DFT results

With DFT (PBEsol), we obtain for a neutral Ag-on-Rb antisite (site 2 of 2) in Rb4AgFeF8 in C2/m (28-atom cell) (remark: not the ground state; doubtful: the moment doesn't fit the electron count, so bands are partly filled on this k-mesh) a M_tot per cell of 9.617 μB and a largest local spin magnetic moment μ_spin of 3.767 μB.

With RPBE, we obtain for an As-on-C substitution (As_C) (site 6 of 6) in ZrSiC₂ in P3m1, trigonal (sublattice concentration 1/18) (remark: doubtful: the moment doesn't fit the electron count, so bands are partly filled on this k-mesh) a M_tot per cell of 0.625 μB and a largest local spin magnetic moment μ_spin of 0.148 μB.

Calculations on a B-on-Ge substitution (B_Ge) (next to 2 S and 2 Se) in ordered GeS₀.₅Se₁.₅ in C2, monoclinic (sublattice concentration 1/12) with DFT (PBE) (remark: doubtful: the moment doesn't fit the electron count, so bands are partly filled on this k-mesh) yield a M_tot per cell of 0.886 μB and a largest local spin magnetic moment μ_spin of 0.280 μB.

With r²SCAN+D4, we obtain for a neutral In-on-Sb antisite (In_Sb) in ordered InP₀.₅As₀.₂₅Sb₀.₂₅ in Amm2, orthorhombic (32 atoms per supercell) (remark: doubtful) a M_tot per cell of 0.444 μB and a largest local spin magnetic moment μ_spin of 0.041 μB.

Calculations on a neutral N vacancy defect (Vac_N) (next to 3 Si) in Zr₃Si₃N₈ in R3, rhombohedral (28 atoms per supercell) with DFT (PBEsol) yield a M_tot per cell of 0.945 μB and a largest local spin magnetic moment μ_spin of 0.067 μB.

With DFT-LDA, we obtain for a C-on-N substitution (C_N) (site 1 of 2) in BN in P6̄m2, hexagonal (7.14% C-doped) a M_tot per cell of 0.917 μB and a largest local spin magnetic moment μ_spin of 0.514 μB.

With DFT (PBE), we obtain for an Al-on-Ge substitution (Al_Ge) in ordered Ge₁.₅Si₁.₅N₄ in R3̄m, rhombohedral (sublattice concentration 1/6) (remark: doubtful: the moment doesn't fit the electron count, so bands are partly filled on this k-mesh) a M_tot per cell of 0.810 μB and a largest local spin magnetic moment μ_spin of 0.109 μB.

With DFT (PBEsol), we obtain for a Fe-on-Zn substitution (Fe_Zn) (site 1 of 2) in ordered Mg₀.₂Zn₀.₈O in Imm2, orthorhombic (25% Fe-doped) (remark: doubtful: the moment doesn't fit the electron count, so bands are partly filled on this k-mesh) a M_tot per cell of 4.152 μB and a largest local spin magnetic moment μ_spin of 3.221 μB.

With PBE+rVV10L, we obtain for a neutral Mo vacancy (next to 6 S) in Mo2S3Se in P-3m1 (36-atom cell) (remark: doubtful: the moment doesn't fit the electron count, so bands are partly filled on this k-mesh) a M_tot per cell of 1.36 μB and a largest local spin magnetic moment μ_spin of 0.139 μB.

Calculations on N substituting for C in LiC in Immm (1 in 16) with DFT (PBE) (remark: doubtful: the moment doesn't fit the electron count, so bands are partly filled on this k-mesh) yield a M_tot per cell of 0.778 μB and a largest local spin magnetic moment μ_spin of 0.069 μB.

Calculations on a neutral Mg vacancy in MgCdZn2O4 in P3m1 (32-atom cell) with PBEsol+D3(BJ) (remark: doubtful: the moment doesn't fit the electron count, so bands are partly filled on this k-mesh) yield a M_tot per cell of 1.8 μB and a largest local spin magnetic moment μ_spin of 0.352 μB.

Calculations on a Cl-on-Se substitution (Cl_Se) in ordered MgSe₀.₂₅Te₀.₇₅ in P4̄m2, tetragonal (sublattice concentration 1/4) with LAK (remark: doubtful) yield a M_tot per cell of 0.161 μB and a largest local spin magnetic moment μ_spin of 0.005 μB.

Calculations on a Ti-on-Sc substitution (Ti_Sc) in ScInAl₂O₆ in R3, rhombohedral (sublattice concentration 1/4) with DFT (PBEsol) yield a M_tot per cell of 0.936 μB and a largest local spin magnetic moment μ_spin of 0.755 μB.

Calculations on a neutral Mg vacancy defect (Vac_Mg) (site 2 of 2) in ordered Mg₀.₃₇₅Zn₀.₆₂₅O in Amm2, orthorhombic (32 atoms per supercell) with DFT (PBE) yield a M_tot per cell of 1.985 μB and a largest local spin magnetic moment μ_spin of 0.400 μB.

With r2SCAN meta-GGA, we obtain for a neutral Al-on-P antisite (Al_P) (next to 3 Ga and 1 P) in ordered Ga₀.₅Al₀.₅P in R3m, rhombohedral (28 atoms per supercell) a M_tot per cell of 1.999 μB and a largest local spin magnetic moment μ_spin of 0.139 μB.

Calculations on a neutral Si vacancy (site 2 of 2) in HfZrSi2O8 in I-4m2 (36-atom cell) with DFT (PBEsol) yield a M_tot per cell of 4 μB and a largest local spin magnetic moment μ_spin of 0.507 μB.

Calculations on a neutral Mg vacancy defect (Vac_Mg) in ordered Mg₀.₅Zn₀.₅O in Cmmm, orthorhombic (32 atoms per supercell) with PBEsol+U yield a M_tot per cell of 2 μB and a largest local spin magnetic moment μ_spin of 0.339 μB.

Calculations on a neutral N vacancy defect (Vac_N) (site 3 of 8) in ordered Ge₀.₅Si₂.₅N₄ in Pm, monoclinic (28 atoms per supercell) with DFT (PBEsol) (remark: doubtful) yield a M_tot per cell of 0.458 μB and a largest local spin magnetic moment μ_spin of 0.030 μB.

With DFT (PBE), we obtain for a neutral Ge vacancy defect (Vac_Ge) in α-cristobalite GeO₂ (24 atoms per supercell) a M_tot per cell of 4 μB and a largest local spin magnetic moment μ_spin of 0.596 μB.

With vdW-DF-C09, we obtain for a Cl-on-S substitution (Cl_S) in ordered GaTe₀.₂₅Se₀.₅S₀.₂₅ in R3m, rhombohedral (sublattice concentration 1/4) (remark: doubtful: the moment doesn't fit the electron count, so bands are partly filled on this k-mesh) a M_tot per cell of 0.704 μB and a largest local spin magnetic moment μ_spin of 0.112 μB.

Calculations on the neutral N self-interstitial (Nᵢ) in Li₁₆Nb₂N₈O in R3̄, rhombohedral (27 atoms per supercell) with DFT (PBEsol) yield a M_tot per cell of 1 μB and a largest local spin magnetic moment μ_spin of 0.165 μB.

With DFT-LDA, we obtain for N substituting for O (next to 1 Ge and 2 Si) in GeSiO4 in Cmmm (under +1% of biaxial strain in the (001) plane ({001} on the underlying tetragonal axes), 12.5% N) a M_tot per cell of 0.984 μB and a largest local spin magnetic moment μ_spin of 0.547 μB.

With DFT (PBE), we obtain for a C-on-N substitution (C_N) (site 1 of 4) in Ge₂SiN₄ in P2₁/m, monoclinic (sublattice concentration 1/16) a M_tot per cell of 1 μB and a largest local spin magnetic moment μ_spin of 0.372 μB.

With r²SCAN+D3(BJ), we obtain for a P-on-Se substitution (P_Se) (7-fold site) in Na₆ZnSe₄ in P6₃mc, hexagonal (sublattice concentration 1/16) a M_tot per cell of 1 μB and a largest local spin magnetic moment μ_spin of 0.312 μB.

Calculations on a vanadium-on-Hf substitution (site 2 of 3) in ordered Hf₀.₇₅Zr₀.₂₅S₁.₇₅Se₀.₂₅ in P1, triclinic (sublattice concentration 1/6) with PBE+D3(BJ) (remark: doubtful) yield a M_tot per cell of 1 μB and a largest local spin magnetic moment μ_spin of 1.054 μB.

Calculations on the neutral Sn self-interstitial (Snᵢ) in ordered Sn₀.₂₅Si₀.₇₅C in P4̄3m, cubic (32 atoms per supercell) with DFT (PBE) (remark: doubtful: the moment doesn't fit the electron count, so bands are partly filled on this k-mesh) yield a M_tot per cell of 0.507 μB and a largest local spin magnetic moment μ_spin of 0.049 μB.

With PW91, we obtain for Se substituting for P (next to 1 Al and 3 In) in InAl2P2As in P3m1 (1 in 8) (remark: doubtful) a M_tot per cell of 0.414 μB and a largest local spin magnetic moment μ_spin of 0.011 μB.

Calculations on a Mo-on-Nb substitution (Mo_Nb) in LiNbF₆ in R3̄, rhombohedral (sublattice concentration 1/4) with DFT (PBE) yield a M_tot per cell of 1 μB and a largest local spin magnetic moment μ_spin of 0.812 μB.

With r²SCAN+rVV10, we obtain for a Bi-on-Mo substitution (Bi_Mo) (site 2 of 3) in ordered W₀.₂₅Mo₀.₇₅S₂ in Pmm2, orthorhombic (sublattice concentration 1/6) (remark: doubtful) a M_tot per cell of 0.937 μB.

With DFT (PBE), we obtain for a neutral Ba vacancy defect (Vac_Ba) (site 1 of 2) in Ba₂Sr₂MoRuO₈ in Amm2, orthorhombic (28 atoms per supercell) a M_tot per cell of 2 μB and a largest local spin magnetic moment μ_spin of 0.655 μB.

Calculations on N substituting for O (site 4 of 4) in MgZn3O4 in P3m1 (1 in 16) with DFT (PBEsol) (remark: doubtful: the moment doesn't fit the electron count, so bands are partly filled on this k-mesh) yield a M_tot per cell of 0.750 μB and a largest local spin magnetic moment μ_spin of 0.271 μB.

With DFT (PBE), we obtain for a neutral Mg vacancy in h-MgO in P63/mmc (32-atom cell) (remark: doubtful) a M_tot per cell of 1.926 μB.